A Ga atom (with a share of the trapped electrons; neighbours O at 1.88 and 1.90 Å; H at 1.79 Å; nearest metal Zn at 2.32 Å; 1.4 Å from the defect) at an O vacancy holding one H (charge -1; as H on metal; the missing O was bonded to 2 Ga and 1 Zn; nearest metals Ga at 1.4 Å, Zn at 1.8 Å, Ga at 2.2 Å, Ga at 3.1 Å and Ga at 3.2 Å) in amorphous gallium zinc oxide with an atomic Ga:Zn ratio of 2:1 was studied in r²SCAN (remark: not checked against measurements; a learned potential made the glass; metals trap two of the electrons; without the cell's charged background, about 0.2 eV higher per unit of positive charge; with the core hole its sign may differ), where its initial-state Ga 1s binding-energy shift (relative to its element's mean in the defect-free film) equals 0.30 eV and its initial-state Ga 1s binding-energy shift (relative to the same atom without the defect) equals 0.10 eV.
Within DD-PBE0 on HSE06 geometries, Mg on Al's site next to N on O's site in α-Al2O3 (space group R-3c) (charge 0, spin 1, about C1 symmetry, nucleus: O with 4 Al at 1.86 to 1.99 Å, 2.58 Å from the atom with the most spin) is found to have an isotropic ¹⁷O hyperfine coupling a of -6.57 MHz, an axial ¹⁷O hyperfine coupling b (A∥ = a + 2b) of -4.64 MHz, a quadrupole coupling eQVzz/h of ¹⁷O of 2.06 MHz and a net spin on the atom (in its Voronoi cell) of 0.047 electrons.
Within r²SCAN+rVV10, wurtzite-structure BeO with 8.33% of its cation sites occupied by Mg (zero stress, single Be₄₄Mg₄O₄₈ SQS, homogeneous polarization switching via the nonpolar h-BN-like phase) is found to have a volume per cation site (at the transition state) of 16.17 Å³, a c/a ratio (at the transition state) of 1.805 and a calculated band gap (at the transition state) of 6.40 eV.
Within r²SCAN, Al substituting for Ga next to Hf substituting for Ga in beta-Ga₂O₃ (space group #12) (charge +1, on the Ga site with 6 O at 1.94 to 2.07 Å, atom: Hf with 6 O at 2.01 to 2.16 Å, part of the defect) is found to have a Bader charge of Hf (ground state) of 2.65 e.